DFT results

At the DFT-r2SCAN level, Pd$_8$Ge$_2$Si [C2/m] shows an interband ε2 (3 eV) of 11 and an interband ε2 (5 eV) of 6.7.
At the r2SCAN+U level, Sr$_3$Fe$_2$GeO$_9$ [P-3m1] shows an interband ε2 (3 eV) of 7.0 and an interband ε2 (5 eV) of 0.77.
According to r2SCAN+rVV10, LaYAg$_2$Sb$_4$ [P4mm] has an interband ε2 (3 eV) of 17 and an interband ε2 (5 eV) of 7.8.
At the r2SCAN+rVV10 level, BiSn2S4 [R-3m] shows an interband ε2 (0.5 eV) of 16, an interband ε2 (0.75 eV) of 8.7, an interband ε2 (1 eV) of 2.1, an interband ε2 (1.25 eV) of 1.7, an interband ε2 (1.5 eV) of 3.6 and an interband ε2 (2 eV) of 11.
According to DFT-r2SCAN, CaIrGe$_2$ [Immm] has an interband ε2 (3 eV) of 9.4 and an interband ε2 (5 eV) of 9.0.
According to DFT-r2SCAN, ZrPt$_5$As [P4/mmm] has an interband ε2 (3 eV) of 19 and an interband ε2 (5 eV) of 11.
At the DFT-r2SCAN level, Ti$_2$Pd$_2$Pt$_5$ [C2/m] shows an interband ε2 (0.5 eV) of 79, an interband ε2 (0.75 eV) of 57, an interband ε2 (1 eV) of 47, an interband ε2 (1.25 eV) of 36, an interband ε2 (1.5 eV) of 34 and an interband ε2 (2 eV) of 33.
According to DFT-r2SCAN, Co$_8$Ge [I4/mmm] has an interband ε2 (3 eV) of 13 and an interband ε2 (5 eV) of 5.2.
At the DFT-r2SCAN level, BaRhZn$_3$ [Imma] shows an interband ε2 (0.5 eV) of 34, an interband ε2 (0.75 eV) of 25, an interband ε2 (1 eV) of 19, an interband ε2 (1.25 eV) of 12, an interband ε2 (1.5 eV) of 11 and an interband ε2 (2 eV) of 13.
According to DFT-r2SCAN, PdRh$_2$S$_4$ [Fd-3m] has an interband ε2 (3 eV) of 16 and an interband ε2 (5 eV) of 5.9.
According to DFT-r2SCAN, Ta$_2$Pd$_8$Al [Immm] has an interband ε2 (3 eV) of 24 and an interband ε2 (5 eV) of 8.0.
At the DFT-r2SCAN level, Rh$_4$BiSb$_{12}$ [Im-3] shows an interband ε2 (0.5 eV) of 11, an interband ε2 (0.75 eV) of 15, an interband ε2 (1 eV) of 27, an interband ε2 (1.25 eV) of 25, an interband ε2 (1.5 eV) of 21 and an interband ε2 (2 eV) of 25.
According to DFT-r2SCAN, Mg$_{12}$In$_3$Ga [P4/mmm] has an interband ε2 (0.5 eV) of 57, an interband ε2 (0.75 eV) of 27, an interband ε2 (1 eV) of 44, an interband ε2 (1.25 eV) of 63, an interband ε2 (1.5 eV) of 33 and an interband ε2 (2 eV) of 15.
At the DFT-r2SCAN level, NbMnCoIr [Pmmm] shows an interband ε2 (0.5 eV) of 22, an interband ε2 (0.75 eV) of 18, an interband ε2 (1 eV) of 27, an interband ε2 (1.25 eV) of 26, an interband ε2 (1.5 eV) of 25 and an interband ε2 (2 eV) of 23.
At the DFT-r2SCAN level, Zn$_2$Ga$_3$Al [P2$_1$/m] shows an interband ε2 (0.5 eV) of 115, an interband ε2 (0.75 eV) of 88, an interband ε2 (1 eV) of 66, an interband ε2 (1.25 eV) of 57, an interband ε2 (1.5 eV) of 50 and an interband ε2 (2 eV) of 41.
According to DFT-r2SCAN, Y$_3$Zr$_3$NbN$_8$ [R-3m] has an interband ε2 (3 eV) of 8.6 and an interband ε2 (5 eV) of 4.4.
At the DFT-r2SCAN level, La$_3$Ir$_4$Zn$_7$ [C2/m] shows an interband ε2 (3 eV) of 14 and an interband ε2 (5 eV) of 7.1.
At the DFT-r2SCAN level, PdSbTe [P213] shows an interband ε2 (0.5 eV) of 68, an interband ε2 (0.75 eV) of 33, an interband ε2 (1 eV) of 25, an interband ε2 (1.25 eV) of 26, an interband ε2 (1.5 eV) of 24 and an interband ε2 (2 eV) of 21.
At the DFT-r2SCAN level, YCo$_4$Sn$_2$Ge$_4$ [I-42m] shows an interband ε2 (3 eV) of 17 and an interband ε2 (5 eV) of 13.
At the DFT-r2SCAN level, Ba$_2$Cd$_3$In [Cm] shows an interband ε2 (3 eV) of 11 and an interband ε2 (5 eV) of 3.4.
At the DFT-r2SCAN level, Er$_2$Ni$_2$Al [Immm] shows an interband ε2 (3 eV) of 12 and an interband ε2 (5 eV) of 6.0.
At the DFT-r2SCAN level, Sr$_3$Ni$_6$As$_4$P$_2$ [Immm] shows an interband ε2 (0.5 eV) of 64, an interband ε2 (0.75 eV) of 40, an interband ε2 (1 eV) of 25, an interband ε2 (1.25 eV) of 17, an interband ε2 (1.5 eV) of 14 and an interband ε2 (2 eV) of 10.
At the DFT-r2SCAN level, Ca$_2$MgCu$_2$ [Immm] shows an interband ε2 (3 eV) of 3.6 and an interband ε2 (5 eV) of 2.7.
According to DFT-r2SCAN, BaSrPt$_{10}$ [Pmmm] has an interband ε2 (3 eV) of 11 and an interband ε2 (5 eV) of 5.6.
At the DFT-r2SCAN level, La$_2$Au$_3$Ga$_6$ [P-62m] shows an interband ε2 (0.5 eV) of 68, an interband ε2 (0.75 eV) of 50, an interband ε2 (1 eV) of 35, an interband ε2 (1.25 eV) of 27, an interband ε2 (1.5 eV) of 26 and an interband ε2 (2 eV) of 22.
At the DFT-r2SCAN level, WRe3Be8 [P3m1] shows an interband ε2 (0.5 eV) of 76, an interband ε2 (0.75 eV) of 43, an interband ε2 (1 eV) of 34, an interband ε2 (1.25 eV) of 32, an interband ε2 (1.5 eV) of 33 and an interband ε2 (2 eV) of 24.
According to DFT-r2SCAN, Sr$_6$PdPt$_2$ [P-31m] has an interband ε2 (0.5 eV) of 29, an interband ε2 (0.75 eV) of 28, an interband ε2 (1 eV) of 28, an interband ε2 (1.25 eV) of 21, an interband ε2 (1.5 eV) of 16 and an interband ε2 (2 eV) of 8.0.
At the DFT-r2SCAN level, TiMoAs$_2$ [P-3m1] shows an interband ε2 (0.5 eV) of 56, an interband ε2 (0.75 eV) of 41, an interband ε2 (1 eV) of 39, an interband ε2 (1.25 eV) of 35, an interband ε2 (1.5 eV) of 35 and an interband ε2 (2 eV) of 20.
According to DFT-r2SCAN, MgZr$_2$Nb [P4/mmm] has an interband ε2 (0.5 eV) of 70, an interband ε2 (0.75 eV) of 46, an interband ε2 (1 eV) of 29, an interband ε2 (1.25 eV) of 29, an interband ε2 (1.5 eV) of 22 and an interband ε2 (2 eV) of 18.
At the DFT-r2SCAN level, ScNi$_2$Ge [P6$_3$/mmc] shows an interband ε2 (3 eV) of 11 and an interband ε2 (5 eV) of 9.5.
At the DFT-r2SCAN level, BaMgPdAu [R3m] shows an interband ε2 (3 eV) of 8.0 and an interband ε2 (5 eV) of 3.1.
At the DFT-r2SCAN level, Hf$_4$RhZn [P4/mmm] shows an interband ε2 (0.5 eV) of 54, an interband ε2 (0.75 eV) of 39, an interband ε2 (1 eV) of 29, an interband ε2 (1.25 eV) of 25, an interband ε2 (1.5 eV) of 20 and an interband ε2 (2 eV) of 21.